Simulation summary

BN, knocked-on boron atom, hexagonal BN structure, bonded to 3 N, 192-atom cell at 0 K, at r2SCAN+rVV10's lattice, kicked about 3° off [-1010], 3° from pointing at a bonded neighbour, on a line that passes 0.1 Å from the N atom 1.4 Å ahead, one trajectory after a recoil of 39.1 eV
functional: r²SCAN molecular dynamics
PKA kinetic energy at t = 23.23 fs: 0.58 eV
PKA kinetic energy at t = 35.59 fs: 0.47 eV
PKA kinetic energy at t = 52.07 fs: 1.14 eV
PKA kinetic energy at t = 76.81 fs: 0.19 eV
PKA kinetic energy at t = 116.11 fs: 0.23 eV
PKA kinetic energy at t = 171.15 fs: 0.05 eV